Calculated properties

Q: What does hybrid DFT (HSE06) give for a magnesium–hydrogen defect pair (Mg(Cu)–Hᵢ) in cuprite cuprous oxide (remark: the host may rearrange around Mg_Cu–H_i(+1); shallow levels aren't counted)?
A: The highest stable charge state is 1 e.

Q: What does r²SCAN+rVV10 give for the (0001) GeAsTe₃ surface [P3̄1m] (outermost layer 3 Te, subsurface Ge)?
A: The specific surface energy is 0.1 J m-2.